First-principles data

* a-Y<sub>2</sub>O<sub>3</sub>-Al<sub>2</sub>O<sub>3</sub>-ZrO<sub>2</sub> (36.5 mol% Y<sub>2</sub>O<sub>3</sub> and 22.2 mol% Al<sub>2</sub>O<sub>3</sub>, balance ZrO<sub>2</sub>): r²SCAN with HSE06's shift (remark: a learned potential made the glass) calculated Tauc gap 5.39 eV, refractive index at 633 nm 1.977
* a-As<sub>6</sub>Ge<sub>17</sub>Se<sub>57</sub>Te<sub>20</sub>: r²SCAN with HSE06's shift (remark: a learned potential made the glass; this method failed a lab check: Tauc gap, between like materials) calculated Tauc gap 1.31 eV
* a-Si<sub>0.63</sub>Ca<sub>0.37</sub>O<sub>x</sub>N<sub>y</sub> (N/(N+O) = 0.45): r²SCAN with HSE06's shift (remark: a learned potential made the glass) calculated Tauc gap 5.24 eV, refractive index at 633 nm 1.814
* a-Ge<sub>39</sub>Se<sub>44</sub>Si<sub>17</sub>: r²SCAN with HSE06's shift (remark: a learned potential made the glass; this method failed a lab check: Tauc gap, between like materials) calculated Tauc gap 0.949 eV
* a-SiO<sub>2</sub>-GeO<sub>2</sub>-Al<sub>2</sub>O<sub>3</sub> (26.7 mol% GeO<sub>2</sub> and 11.1 mol% Al<sub>2</sub>O<sub>3</sub>, balance SiO<sub>2</sub>): r²SCAN with HSE06's shift (remark: a learned potential made the glass) calculated Tauc gap 5.51 eV, refractive index at 633 nm 1.532
* a-Si<sub>0.55</sub>Ca<sub>0.18</sub>Mg<sub>0.18</sub>Al<sub>0.09</sub>O<sub>x</sub>N<sub>y</sub> (N/(N+O) = 0.52): r²SCAN with HSE06's shift (remark: a learned potential made the glass) calculated Tauc gap 4.90 eV, refractive index at 633 nm 1.844
* a-In<sub>2</sub>O<sub>3</sub>-Al<sub>2</sub>O<sub>3</sub>-Ga<sub>2</sub>O<sub>3</sub>-ZnO (33.3 mol% Al<sub>2</sub>O<sub>3</sub>, 9.5 mol% ZnO and 7.6 mol% Ga<sub>2</sub>O<sub>3</sub>, balance In<sub>2</sub>O<sub>3</sub>): r²SCAN with HSE06's shift (remark: a learned potential made the glass) calculated Tauc gap 2.80 eV, refractive index at 633 nm 1.914
* amorphous Si77Zr18B5 oxynitride with 26% N: r²SCAN with HSE06's shift (remark: a learned potential made the glass) calculated Tauc gap 4.33 eV, refractive index at 633 nm 1.747